Computed values

| Crystal | Space group | Theory | Longitudinal speed of sound in a polycrystal [km/s] | Transverse speed of sound in a polycrystal [km/s] | Elastic Debye temperature [K] |
|---|---|---|---|---|---|
| Al3In3SbAs4P | No. 8 | SevenNet-0 (machine-learned potential) | 4.310 | 2.219 | 247.0 |
| Si4Ge3C | No. 215 | DFT-PBE | 6.813 | 4.118 | 513.1 |
| Ge7C | P-43m | MACE-MPA-0 (machine-learned potential) | 4.645 | 2.313 | 285.0 |
| Y2Al5In | No. 139 | DFT-PBE | 5.758 | 3.569 | 429.6 |
| Al3Ga3P2As3Sb | No. 8 | PET-MAD-S 1.6 (machine-learned potential) | 5.384 | 3.109 | 361.5 |
| CdMgZn2S2Se2 | No. 3 | DFT-PBEsol | 4.554 | 2.235 | 262.9 |
| Sn4S5Te2Se | Cm | DFT-PBE | 3.327 | 1.859 | 203.9 |